Compound  Space group  Method  Result
Ca₄Au  Pm3̄m  r2SCAN meta-GGA  mass density 3.056 g/cm³; avg. NN distance rNN 3.135 Å; lattice parameter a 5.790 Å; average of the 6 shortest interatomic distances from the Au site 2.895 Å
Al₃In₂P₄Sb  P1  HSE06 hybrid DFT  mass density 3.853 g/cm³; avg. NN distance rNN 2.437 Å; lattice parameter a 5.781 Å; unit-cell parameter b 7.039 Å; c 7.057 Å; In–neighbour distance averaged over the 4 closest atoms 2.588 Å